Simulation summary

Crystal; Space group; System; Theory; Remark; Result
Sc5PtIn4; P4/mmm; (1 0 1) slab, 9.6 Å film; HSE12s; -; density of states within about 0.2 eV of the Fermi level 0.603 states/eV per atom
In2SnS5; P1; Al substituting for In (site 1 of 2), 1 in 8; DD-PBE0; -; "computed widest gap near the Fermi level 3.055 eV; computed gap between filled and empty levels 3.055 eV"
Ca7Mg2N6; C2/m; N-site P (5-fold site), 1 in 12; HISS; -; "computed widest gap near the Fermi level 2.721 eV; computed gap between filled and empty levels 2.721 eV"
Cu2Ge3O8; C2/m; -; HISS; not the ground state; largest spin moment on one atom 0.817 μB
Cu2Te2O5Cl2; P-4; Cl-site S, 25% S; TPSSh; not the ground state; "computed gap between filled and empty levels 1.139 eV; net spin moment of the cell 3 μB; largest spin moment on one atom 0.648 μB"
RbNaMgO2; -; (001) film, about 9 Å thick (on the ordered crystal's own axes), with Tl for the outermost Rb; rVV10; -; ionization energy 4.15 eV
Ti7Co6; R-3m; -; MEAM (force field); without LO-TO splitting; highest zone-center phonon frequency 385 cm-1
MgCd2Se3; P1; Se-site Bi (site 1 of 6), 1 in 12; DFT (PBEsol); doubtful: the moment doesn't fit the electron count, so bands are partly filled on this k-mesh; "net spin moment of the cell 0.777 μB; largest spin moment on one atom 0.230 μB"